Computed values

When a metal with a share of the trapped electrons at an O vacancy holding one H (charge -1; with two electrons trapped on metals) in amorphous phase of In-Ga-Zn-O with 10:1:1 cation stoichiometry is calculated with HSE06 ΔSCF on r2SCAN geometries (remark: not checked against measurements; a learned potential made the glass; most sites may ionize in a larger cell; some sites aren't minima in HSE06; some sites include a lasting rearrangement of the glass; most sites are probably less stable than at charge +1), the scatter (1σ) of the core-level Ga 2p binding-energy shift (over 7 sites where that is Ga) is 0.24 eV and the scatter (1σ) of the core-level In 3d binding-energy shift (over 33 sites where that is In) is 0.28 eV. When N on O's site near the interface of amorphous SiO2 on amorphous InGaZnO4 (6.5 Å into the amorphous InGaZnO4 from interface 1) is calculated with HISS (remark: one site in one model; shallow levels aren't counted; includes a wider rearrangement of the stack; a lower state of another sort isn't counted; a more oxidized form may be more stable), the stable charge with the Fermi level at the VBM of amorphous InGaZnO4 is 5 e and the stable charge with the Fermi level at the CBM of amorphous InGaZnO4 is -1 e. When the recoil ejection of SiHBr from the surface of (100) silicon substrate, originally bare with buckled dimers in a p(2×2) pattern, that has taken up 5.1 × 10¹⁴ HBr/cm² (single trajectory, recoil energy 10.37 eV, whole SiHBr group kicked along the outward surface normal, 2 Si–Si bonds to the surface, group's Si atom 2.12 Å below the topmost atom, 1.18 nm² cell, 0 K) is calculated with r2SCAN molecular dynamics, the rise of the SiHBr (at 121.1 fs) is 3.52 Å and the rise of the SiHBr (at 147.5 fs) is 4.03 Å. We ran r2SCAN on GaSb (F-43m) (in biaxial tension in (110), equal strains in the plane, free along its normal) and found that its stiffness of the softest long-wavelength acoustic wave (at 14% biaxial strain) is 8.7 GPa.